First-principles data

formula  case  functional  remark  product-complex free energy at 25 °C, referenced to the free reactants [kJ mol⁻¹]
Si-N bond-breaking reaction in wet etching of silicon nitride by aqueous F⁻ (cluster model Si(NHSiH3)(NH2)2-NH2)  3 added explicit waters, c(etchant) = 1 mol/L, along the associative path  PBE0-D3(BJ)/SMD//B3LYP-D4  this method missed its lab check  -1.2
HF attack on a GeCl(OH)2-OGeH3 cluster representing GeO2 with Ge–O bond rupture in aqueous medium  3 added explicit waters, c(etchant) = 1 mol/L, along the associative path  LC-ωPBE-D3(BJ)/SMD//B3LYP-D4  this method missed its lab check  14.3
aqueous cleavage of the Si-Si bond of SiH3-SiH3 (a cluster model of silicon) by OH⁻ with N(CH3)4⁺  associative mechanism, 3 additional explicit waters, preformed etchant complex at 1 mol/L  ωB97M-V/C-PCM//B3LYP-D4  this method missed its lab check  -92.8
wet-etch step in which aqueous OH⁻ breaks the Si-Sn bond of the SiGeSn cluster model SiH2(OH)-SnH3  3 added explicit waters, c(etchant) = 1 mol/L, along the associative path  LC-ωPBE-D3(BJ)/SMD//B3LYP-D4  this method missed its lab check  -77.8
aqueous cleavage of the Si-Si bond of Si(SiH3)(PH2)(OH)-SiH3 (a cluster model of silicon with phosphorus) by F⁻  3 added explicit waters, c(etchant) = 1 mol/L, along the associative path  PBE0-D3(BJ)/SMD//B3LYP-D4  this method missed its lab check  -42.3
the aqueous cleavage of the Ti-O bond of TiF3-OTi(OH)3 (a cluster model of TiO2) by HCl  3 further explicit waters, etchant at 1 mol/L, its parts already together, a path on which the metal first binds the new group  r2SCAN-D4/SMD//B3LYP-D4  this method missed its lab check; includes the metal's uptake of water; the metal may hold too few waters; forms with a further bridge, which can be much lower, were left out  -13.3
Si–Si bond rupture in aqueous medium with F⁻ as the etching species (silicon represented by the cluster Si(OH)3–SiH3)  2 added explicit waters, c(etchant) = 1 mol/L, along the associative path  ωB97M-V/SMD//B3LYP-D4  this method missed its lab check  -94.0
attack of H3PO4 on Si(OH)3-OTi(OH)3 (a cluster representing titanium silicate) that breaks the Si–O bond in water  3 added explicit waters, c(etchant) = 1 mol/L, along the associative path  ωB97M-V/C-PCM//B3LYP-D4  this method missed its lab check; includes the metal's uptake of water; the metal may hold too few waters; forms with a further bridge, which can be much lower, were left out  20.9